When ordered Ta0.5Nb0.5RhSn (Pm) is calculated with DFT (r2SCAN), the electron mass (normal to the ab plane) is 0.25 m_e, the electron mass (along b) is 0.35 m_e and the electron mass (along a) is 0.35 m_e.
We ran DFT (r2SCAN) on Cr3NiSb4 (P-3m1) and found that its mean Bader charge (Cr) is 0.72 e, its mean Bader charge (Ni) is -0.20 e and its mean Bader charge (Sb) is -0.49 e.
When CeHfFe2H6 (R-3m) is calculated with DFT (r2SCAN), the volume is 9.4 Å³ per atom.
When AgZn2GaTe4 (I-42m) is calculated with r2SCAN+rVV10 shifted to the HSE06 gap, the refractive index at long wavelengths is 2.87, the electronic permittivity is 8.26, the refractive index at 589 nm is 3.33, the birefringence at long wavelengths is 0.006, the birefringence at 589 nm is 0.021 and the onset of direct absorption at 1 per μm is 1.80 eV.
When ScAu6Si2 (P4/mmm) is calculated with DFT (r2SCAN), the bulk modulus is 136 GPa.
When Cu2U3O8(CO3)2(OH)2·4H2O (P-1) is calculated with r2SCAN+rVV10, the site moments (Cu) is 0.72 μB.
We ran DFT (r2SCAN) on Rh4ZnB3 (Pmmm) and found that its resistivity times mean free path along worst axis is 28.7 ×10⁻¹⁶ Ω m².
When CaMgNi2Ge2 (P-3m1) is calculated with DFT (r2SCAN), the mean Bader charge (Ca) is 1.41 e, the mean Bader charge (Mg) is 1.61 e, the mean Bader charge (Ni) is -0.67 e and the mean Bader charge (Ge) is -0.84 e.
We ran DFT (r2SCAN) on Y3Ir2Ga9 (Immm) and found that its unscreened plasma energy of free electrons is 2.96 eV, its least unscreened plasma energy over polarisations is 2.75 eV, its lowest plasmon is 15.13 eV, its sunlight absorbed by an opaque piece is 44 %, its daylight through a 10 nm film is 18 % and its width of hyperbolic range is 0.00 eV.
We ran DFT (r2SCAN) on Hf5Ru6Sb (Immm) and found that its electrons per atom (filled shells, Sb 5p) is 3.2 and its band centre from the Fermi level (filled shells, Sb 5p) is -5.58 eV.
When Fr2NaRuF6 (Fm-3m) is calculated with DFT (r2SCAN), the field gradient Vzz (Fr) is 4.07 ×10²¹ V/m², the field gradient's asymmetry (Fr) is 0.00, the field gradient Vzz (Na) is -0.33 ×10²¹ V/m², the field gradient's asymmetry (Na) is 0.00, the quadrupole coupling size (Na) is 0.834 MHz and the highest NQR line (Na) is 0.417 MHz.
We ran DFT (r2SCAN) on DyCuSn (P63/mmc) and found that its nearest neighbours (Cu–Sn) is 2.58 Å and its nearest neighbours (Dy–Cu) is 3.19 Å.
When CrPd4Cu (P4/mmm) is calculated with DFT (r2SCAN), the plasma frequency is 4.10 eV, the rms Fermi velocity is 4.12 ×10⁵ m/s, the resistivity times mean free path is 14.0 ×10⁻¹⁶ Ω m², the lowest plasma frequency is 2.92 eV, the highest plasma frequency is 4.58 eV and the resistivity times mean free path along best axis is 11.7 ×10⁻¹⁶ Ω m².
We ran DFT (r2SCAN) on La3PdIn12 (P4/mmm) and found that its resistivity times mean free path along worst axis is 28.4 ×10⁻¹⁶ Ω m².
When YBr4 (C2/m) is calculated with r2SCAN+rVV10, the calculated least direct gap is 2.36 eV.
When C4H5N2O3P (P21/c) is calculated with hybrid DFT (HSE06), the calculated least direct gap is 4.21 eV and the calculated band gap with spin-orbit coupling is 4.21 eV.